DFT results

We ran r2SCAN-L on Y substituting for Ta in AlB2-type TaB2 [P6/mmm] (12.5% Y) and found that its N(E) within ~0.4 eV of EF is 0.308 states/eV per atom. When Zr substituting for Rh in RhSn₂ [I4/mcm, tetragonal] (on 1 of 8 sublattice sites) is calculated with MS1, the N(E) within ~0.4 eV of EF is 0.421 states/eV per atom. We ran optB88-vdW on Hf₂Pd₂Cu₂InGa [P4̄m2, tetragonal] and found that its N(E) within ~0.4 eV of EF is 0.391 states/eV per atom. When Ti substituting for V in V3Ni [Pm-3n] (1 in 24) is calculated with vdW-DF2, the N(E) within ~0.4 eV of EF is 1.328 states/eV per atom. We ran PBEsol on F substituting for B in VB₂ [P3̄m1, trigonal] (on 1 of 36 sublattice sites) and found that its N(E) within ~0.4 eV of EF is 0.409 states/eV per atom. When Sr₂Au₄ZnSi₃ [P4̄m2, tetragonal] is calculated with LDA, the N(E) within ~0.4 eV of EF is 0.392 states/eV per atom. We ran optPBE-vdW on Te substituting for Se in Ni₃InSnSe₂ [R3̄m, rhombohedral] (on 1 of 8 sublattice sites) and found that its N(E) within ~0.4 eV of EF is 0.595 states/eV per atom. We ran HSE06 on TaNb₅Co₇ [R3m, rhombohedral] (remark: doubtful: the cells may be in different spin or electronic states, so their differences needn't come from the stated change) and found that its N(E) within ~0.4 eV of EF is 0.642 states/eV per atom. When YFeAl₄ [Pmma, orthorhombic] is calculated with PBEsol, the N(E) within ~0.4 eV of EF is 0.515 states/eV per atom. We ran r²SCAN on Ta₄Nb₂Si₂C₇P [Pm, monoclinic] (two solute atoms near each other) and found that its N(E) within ~0.4 eV of EF is 0.279 states/eV per atom. We ran HSE06 on LaCuAlSi₂ [I4̄m2, tetragonal] and found that its N(E) within ~0.4 eV of EF is 0.333 states/eV per atom. We ran SOGGA on Sn substituting for Tl in Y₃Tl [R3̄m, rhombohedral] ((111)-oriented, in-plane biaxial strain of +0.75%, 1 of 9 sites doped) and found that its N(E) within ~0.4 eV of EF is 1.221 states/eV per atom. When TiNb₁₄Al [P4/mmm, tetragonal] is calculated with HSEsol, the N(E) within ~0.4 eV of EF is 1.004 states/eV per atom. We ran vdW-DF-cx on Nb7B6S [P-1] (far pair) and found that its N(E) within ~0.4 eV of EF is 0.384 states/eV per atom. When Sc₃CAs [Cmcm, orthorhombic] is calculated with vdW-DF-cx, the N(E) within ~0.4 eV of EF is 0.746 states/eV per atom. We ran HSE06 on Ag₅In₂Sn [Pmmm, orthorhombic] (remark: doubtful: the k-mesh, or the interpolation on it, may be too coarse) and found that its N(E) within ~0.4 eV of EF is 0.287 states/eV per atom. We ran PBEsol on Au substituting for Pd (next to 3 Ir and 9 Pd) in Ir₂Pd₃ [R3̄m, rhombohedral] (on 1 of 21 sublattice sites) and found that its N(E) within ~0.4 eV of EF is 1.225 states/eV per atom. We ran BEEF-vdW on Ge substituting for As (8-fold site) in Sr₂Ag₄SbAs₃ [C222, orthorhombic] (on 1 of 9 sublattice sites) and found that its N(E) within ~0.4 eV of EF is 0.274 states/eV per atom. We ran r²SCAN on a neutral vacant Ge site in In₂SnGeTe₄ [P2/m, monoclinic] (supercell of 32 atoms) and found that its N(E) within ~0.4 eV of EF is 0.371 states/eV per atom. We ran r2SCAN+SOC on In substituting for Y in LaYSeS [R3m, rhombohedral] (on 1 of 7 sublattice sites) and found that its N(E) within ~0.4 eV of EF is 0.436 states/eV per atom. We ran PBEsol on a neutral vacant Ru site (14-fold site) in Ru₃IrCu₂Al₆ [P4/mmm, tetragonal] (supercell of 48 atoms) and found that its N(E) within ~0.4 eV of EF is 0.449 states/eV per atom. When ScHfN₂ [R3̄m, rhombohedral] is calculated with r²SCAN, the N(E) within ~0.4 eV of EF is 0.207 states/eV per atom. When F substituting for N (next to 6 Nb) in ZrNb₃N₄ [P6̄m2, hexagonal] (on 1 of 16 sublattice sites) is calculated with r2SCAN+SOC, the N(E) within ~0.4 eV of EF is 0.311 states/eV per atom. When Ca2Rh3P [R-3m] is calculated with r2SCAN+SOC, the N(E) within ~0.4 eV of EF is 0.470 states/eV per atom.